Simulation summary

We ran MS-B86bl on Cd substituting for Tl (site 2 of 2) in LaScTl2Se4 (P2/m) (1 in 8) and found that its total magnetization of the cell is 1 Bohr magnetons and its highest spin magnetic moment among all atomic sites is 0.248 Bohr magnetons.

When the (100) surface of VPd5 (Cmmm) (7.7 Å film) is calculated with DFT (LDA), the density of electronic states g(E) within roughly 0.2 eV on either side of the Fermi level is 1.196 states/eV per atom, the spin polarisation of the electronic states near the Fermi level is 41.72 % and the highest spin magnetic moment among all atomic sites is 1.448 Bohr magnetons.

When the (110) surface of CoB (Pnma) (7.8 Å film) is calculated with DFT-r2SCAN, the calculated band gap E_g is 0.00 eV. Experimentally, bulk CoB (Pnma) has a band gap of 0 eV (a metal, no gap).

We ran DFT-r2SCAN on neutral Ge on the In site (Ge_In) (5-fold site) in GeIn3O6 (Cmc21) (calculated in a cell of 40 atoms) and found that its average nearest-neighbor outward relaxation at the defect site is 0.062 angstrom and its largest displacement of a host atom is 0.259 angstrom.

When a (110)-oriented surface of CHf2N4Ti3 (I4mm) (film thickness 8.7 Å) is calculated with rMS-RPBEl, the WF is 2.31 eV.

When the (010) surface of BaAuSbTe3 (P21/m) (11.1 Å film) is calculated with DFT-r2SCAN, the VBM depth below vacuum is 4.53 eV.

When a N-on-S substitution (N_S) in famatinite (Cu3S4Sb) (12.5% N doping) is calculated with PBEsol+D3(BJ), the density of electronic states g(E) within roughly 0.4 eV on either side of the Fermi level is 0.427 states/eV per atom.

When a S-on-Se substitution (S_Se) in Hf2Se3 (R-3) (16.7% S doping) is calculated with SCAN, the density of electronic states g(E) within roughly 0.4 eV on either side of the Fermi level is 0.385 states/eV per atom.

When CdHg2S5Zn2 (Cm) is calculated with DFT-HSE06, the ρ is 5.731 g/cm³, the average nearest-neighbour interatomic distance is 2.412 angstrom, the cell length a is 13.43 angstrom, the unit-cell parameter b is 4.022 angstrom, the c-axis lattice parameter is 9.905 angstrom and the β (conventional cell) is 119.4 °.

We ran rVV10 on SnTe2Zn (P63mc) and found that its heat of formation is -0.24 eV per atom.

We ran DFT-PBEsol on the (010) surface of RbTlO (C2/m) (11.0 Å film) and found that its electron affinity is 1.91 eV.

When a (100)-oriented surface of AgSe2Y (P-421m) (film thickness 16.6 Å) is calculated with TASK, the VBM depth below vacuum is 6.02 eV.

We ran DFT-r2SCAN on Ga7PdY2 (P-4m2) and found that its density of electronic states g(E) within roughly 0.4 eV on either side of the Fermi level is 0.285 states/eV per atom.

We ran DFT-PBEsol on a (100)-oriented surface of AlCoCu5 (I4mm) (film thickness 3.9 Å) and found that its WF is 4.37 eV.

We ran PET-OMat-S (machine-learned potential) on a (010)-oriented surface of Au2GaSn2 (Cmc21) (film thickness 13.0 Å) and found that its E_surf is 0.41 J m⁻².

We ran HSE03 on a (10-11)-oriented surface of MoPd4 (R-3m) (film thickness 4.7 Å) (remark: doubtful) and found that its density of electronic states g(E) within roughly 0.2 eV on either side of the Fermi level is 0.694 states/eV per atom.